Calculated properties

crystal & system & theory & remark & AR_↑ [fΩ m²] & specific resistance, ↓ spin channel only [fΩ m²] \\
\hline
grain-boundary Mn in fcc Cu (Σ13 symmetric tilt, plane (320), axis [001]) & taking the place of copper atoms, 4.34 solute atoms per square nanometre & PBEsol + Landauer transport & the same calculation in r2SCAN missed its lab check on pure metals' clean boundaries; what a magnetic solute adds depends strongly on the functional; may not be converged & 0.292 & 0.849 \\
Co at the (11-21)[1-100] symmetric tilt boundary in hexagonal close-packed Ru & taking the place of ruthenium atoms, 2.39 solute atoms per square nanometre & r2SCAN + Landauer transport & this method missed its lab check on pure metals' clean boundaries; what a magnetic solute adds depends strongly on the functional; the functionals differ on the solute's moment; may not be converged & 0.950 & 0.835 \\
Mn substituting for Ni at the Σ3 (111)[1-10] symmetric tilt grain boundary in CsCl-type NiAl & 1.76 solute atoms per nm² & LDA + Landauer transport & the same calculation in r2SCAN missed its lab check on pure metals' clean boundaries; what a magnetic solute adds depends strongly on the functional; may not be converged & 1.51 & 2.44 \\
substitutional Co on Ru sites at the Σ3 (111)[1-10] STGB in CsCl-structured RuAl & 1.62 solutes per nm² of boundary & LDA + Landauer transport & the same calculation in r2SCAN missed its lab check on pure metals' clean boundaries; the functionals differ widely on the added resistance; what a magnetic solute adds depends strongly on the functional; the functionals differ on the solute's moment; may not be converged; its magnetic state is unsure & 2.63 & 2.63 \\
fcc Rh Σ5 (210)[001] symmetric tilt grain boundary with Mn segregant & taking the place of rhodium atoms, 1.24 solute atoms per square nanometre & r2SCAN + Landauer transport & this method missed its lab check on pure metals' clean boundaries; what a magnetic solute adds depends strongly on the functional; may not be converged & 0.704 & 0.737 \\